## Cr2SiO4 [Fddd], temperature: 600
HSE06 results
remark: without scattering by spins
lattice thermal conductivity (LTC) along the highest-LTC direction, HSE06-BTE, 600 K: 10.52 W/(m·K)
isotopically pure mean κ_L at 600 K (HSE06, BTE): 6.80 W/(m·K)
BTE-calculated a-axis lattice thermal conductivity κ_L at T = 600 K at the HSE06 level: 6.77 W/(m·K)
b-axis lattice thermal conductivity at 600 K (HSE06, phonon BTE): 3.06 W/(m·K)
BTE-predicted c-direction phonon thermal conductivity κ_ph at 600 K in HSE06: 10.52 W/(m·K)

## SrY2O4 [Pnma], temperature: 600
HSE06 results
lattice thermal conductivity (LTC) along the highest-LTC direction, HSE06-BTE, 600 K: 3.25 W/(m·K)
isotopically pure mean κ_L at 600 K (HSE06, BTE): 2.14 W/(m·K)
proportion of heat-carrying phonon scattering due to 4-phonon interactions at 600 K (Peierls-Boltzmann equation, HSE06 hybrid functional): 21.0 %
MFP below which phonons contribute 50% of κ_lat at 600 K (HSE06, BTE): 6.4 nm
BTE-calculated a-axis lattice thermal conductivity κ_L at T = 600 K at the HSE06 level: 1.63 W/(m·K)
b-axis lattice thermal conductivity at 600 K (HSE06, phonon BTE): 3.25 W/(m·K)

## Al2MoO6 [P4_2/mnm], temperature: 600
HSE06 results
lattice thermal conductivity (LTC) along the highest-LTC direction, HSE06-BTE, 600 K: 5.06 W/(m·K)
isotopically pure mean κ_L at 600 K (HSE06, BTE): 4.89 W/(m·K)
proportion of heat-carrying phonon scattering due to 4-phonon interactions at 600 K (Peierls-Boltzmann equation, HSE06 hybrid functional): 13.2 %
MFP below which phonons contribute 50% of κ_lat at 600 K (HSE06, BTE): 8.2 nm
BTE-calculated a-axis lattice thermal conductivity κ_L at T = 600 K at the HSE06 level: 5.06 W/(m·K)
b-axis lattice thermal conductivity at 600 K (HSE06, phonon BTE): 5.06 W/(m·K)

## LaYO2(O2) [Cm], temperature: 600
HSE06 results
lattice thermal conductivity (LTC) along the highest-LTC direction, HSE06-BTE, 600 K: 4.01 W/(m·K)
isotopically pure mean κ_L at 600 K (HSE06, BTE): 3.61 W/(m·K)
proportion of heat-carrying phonon scattering due to 4-phonon interactions at 600 K (Peierls-Boltzmann equation, HSE06 hybrid functional): 10.4 %
MFP below which phonons contribute 50% of κ_lat at 600 K (HSE06, BTE): 11.7 nm
BTE-calculated a-axis lattice thermal conductivity κ_L at T = 600 K at the HSE06 level: 3.96 W/(m·K)
b-axis lattice thermal conductivity at 600 K (HSE06, phonon BTE): 3.81 W/(m·K)

## MgGeAs2 (magnesium germanium arsenide) [I-42d], temperature: 600
HSE06 results
lattice thermal conductivity (LTC) along the highest-LTC direction, HSE06-BTE, 600 K: 7.69 W/(m·K)
isotopically pure mean κ_L at 600 K (HSE06, BTE): 7.13 W/(m·K)
proportion of heat-carrying phonon scattering due to 4-phonon interactions at 600 K (Peierls-Boltzmann equation, HSE06 hybrid functional): 17.9 %
MFP below which phonons contribute 50% of κ_lat at 600 K (HSE06, BTE): 76.9 nm
BTE-calculated a-axis lattice thermal conductivity κ_L at T = 600 K at the HSE06 level: 6.75 W/(m·K)
b-axis lattice thermal conductivity at 600 K (HSE06, phonon BTE): 6.75 W/(m·K)

## Mg6ZrO8 [Fm-3m]
HSE06 results
lattice thermal conductivity (LTC) along the highest-LTC direction, HSE06-BTE, 600 K: 3.97 W/(m·K)

## Sr6HfO8 [Fm-3m]
HSE06 results
lattice thermal conductivity (LTC) along the highest-LTC direction, HSE06-BTE, 600 K: 2.37 W/(m·K)

## GaSiO3 [P-31m], temperature: 600
HSE06 results
lattice thermal conductivity (LTC) along the highest-LTC direction, HSE06-BTE, 600 K: 19.97 W/(m·K)
isotopically pure mean κ_L at 600 K (HSE06, BTE): 17.57 W/(m·K)
proportion of heat-carrying phonon scattering due to 4-phonon interactions at 600 K (Peierls-Boltzmann equation, HSE06 hybrid functional): 4.4 %
MFP below which phonons contribute 50% of κ_lat at 600 K (HSE06, BTE): 103.9 nm
BTE-calculated a-axis lattice thermal conductivity κ_L at T = 600 K at the HSE06 level: 19.97 W/(m·K)
b-axis lattice thermal conductivity at 600 K (HSE06, phonon BTE): 19.97 W/(m·K)